Calculated properties

compound; case; theory; remark; result
an O vacancy near the interface of amorphous Al2O3 on amorphous SiO2; 5.2 Å into the amorphous Al2O3 from interface 1; HISS; "one site in one model; a metastable level in HSE06; a nearby site is lower; a lower state of another sort isn't counted; includes a wider rearrangement of the stack; a lower structure may be missing; the same calculation in HSE06 missed its lab check"; (+2/+1) charge transition level above the VBM of amorphous Al₂O₃ 5.47 eV
N on O's site near the interface of Al2O3 on GaN(0001); 1.1 Å into the amorphous Al2O3 from interface 1, the Ga face, (0001), of GaN against Al2O3, at a site bonded to 2 Al + 1 Ga; HSE06; "one site in one model; one charge is only metastable; the glass itself may hold the carrier; includes a wider rearrangement of the stack; not converged with the cell's size; this method missed its lab check"; "(+4/+3) charge transition level above the VBM of amorphous Al₂O₃ 0.42 eV; (+4/+3) charge transition level below the CBM of amorphous Al₂O₃ 5.02 eV"